Simulation summary

compound & symmetry & case & theory & remark & result \\
\hline
MgWRh$_{6}$ intermetallic & P4/mmm & point defect Mo$_{W}$, 1 out of 4 & PET-OMat-S (machine-learned potential) & - & substitution energy 0.10 eV \\
vanadium telluride (VTe$_{4}$) & - & point defect Sn$_{V}$ in a sheet, 1 out of 4 & DFT-HSE06 & doubtful: the moment doesn't fit the electron count, so bands are partly filled on this k-mesh & calculated HOMO-LUMO energy gap ΔE$_{HL}$ 0.000 eV; net spin magnetization integrated over the cell 2.144 μ_B; highest spin moment of any atom 2.257 μ_B \\
Ti2TaMoSi4 & Pmm2 & neutral Mo-on-Ti antisite (next to 4 Mo, 6 Si and 2 Ti), 32-atom cell, from the pure elements & DFT-HSE06 & doubtful: it includes the strain energy of another functional's geometry & ΔE$_{f}$ 1.08 eV \\
YbHg$_{3}$ intermetallic & P6$_{3}$/mmc & - & DFT-r2SCAN & 4f levels left out & calculated energy gap 0.00 eV \\
GeGaSbSe & P3m1 & - & HSE06+D3 & doubtful: the cells may differ in a second way, such as a distortion that only some of them made, so their differences needn't come from the stated change & calculated energy gap 1.01 eV \\
calcium magnesium nickel oxide (CaMgNi$_{3}$O$_{8}$) & Cm & - & DFT-HSE06 & - & D$_{calc}$ 4.564 g/cm^3; mean nearest-neighbour distance 1.880 Å; cell parameter a 10.39 Å; b lattice parameter 5.666 Å; lattice constant c 4.809 Å; β (conventional cell) 108.6 degrees \\
TiNbMoAl$_{5}$ intermetallic & P4/mmm & point defect V$_{Al}^{0}$ (next to 6 Al, 2 Mo, 2 Nb and 2 Ti), 32-atom cell, μ$_{i}$ = μ$_{i}$(pure element) & rev-vdW-DF2 & doubtful: it includes the strain energy of another functional's geometry & ΔE$_{f}$ 1.89 eV \\
Au$_{4}$Cu$_{5}$ intermetallic & I4/mmm & - & DFT (LDA) & - & electronic density of states near the Fermi level (within about 0.4 eV) 0.273 states/eV per atom \\
Co$_{2}$CuAl$_{2}$ intermetallic & R$\bar{3}$m & point defect Pt$_{Co}$, 1 out of 14 & DFT-PBEsol & - & substitution energy -1.14 eV \\
Ag$_{7}$Al intermetallic & C2/m & point defect V$_{Ag}^{0}$ (next to 12 Ag), 32-site supercell, μ_Ag at the Ag-rich limit & r²SCAN+D3(BJ) & - & ΔE$_{f}$ 1.04 eV \\
Ta$_{8}$V intermetallic & I4/mmm & point defect Hf$_{Ta}$ (14-fold site), 1 out of 24 & DFT-PBEsol & - & electronic density of states near the Fermi level (within about 0.4 eV) 1.372 states/eV per atom \\
ordered MgSn$_{0.5}$Si$_{0.5}$As$_{2}$ & I$\bar{4}$ & - & HSE12 & - & calculated energy gap 2.18 eV \\
La$_{2}$Rh$_{2}$Zn intermetallic & C2/c & (001) slab, film thickness 11.5 Å & BEEF-vdW & doubtful: it includes the strain energy of another functional's geometry & surface energy per unit area 1.21 J/m^2 \\
Co2Ni2PdSi10 & Imm2 & - & DFT-r2SCAN & - & electronic density of states near the Fermi level (within about 0.4 eV) 0.169 states/eV per atom; E$_{mix}$ (ref. Co$_{2}$Ni$_{3}$Si$_{10}$ and Co$_{2}$Pd$_{3}$Si$_{10}$, both Immm) 9.741 meV/atom \\
hcp ruthenium metal & P6$_{3}$/mmc & point defect Zr$_{Ru}$, 1 out of 36 & PET-MAD-S 1.6 (machine-learned potential) & - & substitution energy -0.53 eV \\
NaLi2Sc6Nb3N12 & Fmm2 & - & DFT-r2SCAN & - & formation energy -1.62 eV/atom \\
iridium nickel selenide (IrNiSe$_{4}$) & C2/m & 2D sheet, 1 ML & r²SCAN+D3(BJ) & - & mean nearest-neighbour distance 2.404 Å; separation of the outermost nuclei along the surface normal 2.725 Å; cell parameter a 3.638 Å; b lattice parameter 5.986 Å \\
calcium iridium oxide (Ca$_{5}$Ir$_{3}$O$_{12}$) & P$\bar{6}$2m & - & DFT-HSE06 & - & electronic density of states near the Fermi level (within about 0.4 eV) 0.287 states/eV per atom \\
AgCu$_{3}$ intermetallic & R$\bar{3}$m & (11$\bar{2}$0) slab, film thickness 5.3 Å & DFT-PBEsol & - & surface energy per unit area 1.50 J/m^2 \\
Zr2TiRuN4 (010) & P2_1/m & slab thickness = 8.0 Å & PET-OMAD-S (machine-learned potential) & - & surface energy per unit area 2.53 J/m^2 \\
Mo2SSe3 & P3m1 & neutral S vacancy, 24-atom cell, from the pure elements & rev-vdW-DF2 & - & ΔE$_{f}$ 3.52 eV \\
HfPd$_{2}$In intermetallic & P4/mmm & point defect In$_{Pd}^{0}$, 32-atom simulation cell & MS-PBEl & - & electronic density of states near the Fermi level (within about 0.4 eV) 0.418 states/eV per atom \\
hafnium vanadium oxide (HfVO$_{4}$) & C2/m & - & DFT-PBEsol & - & highest spin moment of any atom 0.754 μ_B \\
ZnCu$_{2}$SiSe$_{2}$Te$_{2}$ & Fmm2 & - & DFT-HSE06 & - & calculated largest energy gap near the Fermi level 0.897 eV; calculated HOMO-LUMO energy gap ΔE$_{HL}$ 0.897 eV \\